Simulation summary

Task: estimate the PBEsol+DMFT result for InCoMn₂ (space group P4mm).
Answer: largest long-lived d-shell local moment in the paramagnetic state 3.544 Bohr magnetons and largest instantaneous d-electron local moment 3.707 Bohr magnetons

Q: What does r2SCAN give for Nb₂TaC (space group P6₃/mmc)?
A: The DOS near EF (about ±0.2 eV) is 0.935 states/eV per atom.

Task: estimate the SevenNet-l3i5 (machine-learned potential) result for Pt₂FeMg (space group P4/mmm) (+0.5% (001) biaxial strain) (remark: doubtful: it relaxed to a cell whose proportions differ from the given one's by over 8%).
Answer: mean atomic volume 14.4 Å3/atom

Task: estimate the r²SCAN+rVV10 result for SnSe (space group P6₃mc).
Answer: lowest zone-center optical phonon frequency (negative if imaginary) 19.87 1/cm

Q: What does SCAN+rVV10 give for InNaRb₂I₄ (space group P2/m)?
A: The mean atomic volume is 43.0 Å3/atom.

Task: estimate the EAM (force field) result for CoPt₃Fe₂ (space group C2/m).
Answer: mean atomic volume 12.8 Å3/atom

Task: estimate the HISS result for ordered In₀.₂₅Al₀.₇₅As (space group Pmm2).
Answer: calculated Eg^dir 2.261 eV

Q: What does optB86b-vdW give for Al₂In₃N₂P₃ (space group R3m) (ε_[11̄00] = +2.4%, uniaxial)?
A: The elastic strain energy is 3.498 meV per atom and the σ_uniaxial (tensile > 0) is 2.517 GPa.

Task: estimate the LDA result for Zn₂Au₈ScHf (space group P1̄).
Answer: DOS near EF (about ±0.4 eV) 0.326 states/eV per atom

Task: estimate the rev-vdW-DF2 result for PtRh₂Zr₂Y (space group I4/mmm) (remark: doubtful: it includes the strain energy of another functional's geometry).
Answer: formation energy -0.91 eV per atom

Task: estimate the HSEsol result for K3MgCdBiO6 (space group C2).
Answer: calculated Eg^dir 3.159 eV, Hill-averaged shear modulus GH 50.03 GPa, Hill-averaged Young's modulus 127.2 GPa, Poisson's ratio from the Hill-averaged bulk and shear moduli 0.271, longitudinal sound speed in the polycrystalline material 5.372 km s⁻¹ and vt (polycrystal) 3.009 km s⁻¹

Task: estimate the r²SCAN+rVV10 result for Zr₃S₂Se₄ (space group P3̄m1) (under biaxial strain of +2% in the (0001) plane, other dimensions fixed).
Answer: calculated energy gap 0.85 eV

Q: What does r2SCAN give for In3AlSb3As (space group Cm)?
A: The shortest bond length from As to its first coordination sphere is 2.487 Å and the longest As bond length in the first coordination shell is 2.686 Å.

Task: estimate the SevenNet-0 (machine-learned potential) result for CdBa₂Te₂F₂ (space group P4̄m2).
Answer: formation energy -2.34 eV per atom

In the lab, RuGa2 (Fddd) at ambient pressure shows an optical gap of 0.85 eV (300 K, direct).
Q: What does HSEsol give for RuGa2 (space group Fddd) (at 3 GPa)?
A: The calculated energy gap is 0.60 eV.

Task: estimate the PBEsol+D3(BJ) result for Li₃Ba (space group Pmmm).
Answer: DOS near EF (about ±0.2 eV) 0.713 states/eV per atom and mean Fermi velocity ⟨vF⟩ 3.979 10⁵ m/s

Q: What does PBEsol give for SnMgF₆ (space group Fm3̄m) (at a pressure of 8 GPa)?
A: The mean atomic volume is 14.2 Å3/atom.

Task: estimate the HSE06 result for inverse spinel SnCd₂O₄ (space group Imma).
Answer: calculated Eg^dir 1.897 eV

Task: estimate the HSE06 result for Ta₂AlLaO₈ (space group P2/m).
Answer: calculated energy gap 4.00 eV

Q: What does PBEsol give for MnY₂Mg₃ (space group P4/mmm)?
A: The lowest zone-center optical phonon frequency (negative if imaginary) is 80.54 1/cm.

Task: estimate the HISS result for SnMgPb₂Se₄ (space group P2/m).
Answer: calculated Eg^dir 0.281 eV

Experiment gives Al2BaO4 (hexagonal, P63) a formation enthalpy of -2324.2 kJ/mol (298 K).
Q: What does LDA give for Al₂BaO₄ (space group C2) (remark: doubtful)?
A: The formation energy is -3.41 eV per atom.

Q: What does optB88-vdW give for Ti4GaGe (space group P4/mmm)?
A: The DOS near EF (about ±0.2 eV) is 0.649 states/eV per atom.

Task: estimate the PBEsol result for GaMg₂In₃Pd₆ (space group Cmmm).
Answer: mean atomic volume 16.1 Å3/atom